DFT results

Task: estimate the PBE0 result for In2GaAlP4 (Pc).
Answer: calculated max. energy gap near EF 2.644 eV and calculated HOMO-LUMO gap 2.644 eV
As measured, Al0.25Ga0.25In0.5P (alloy, F-43m) has a band gap of 2.25 eV (disordered alloy, at direct-indirect crossover composition).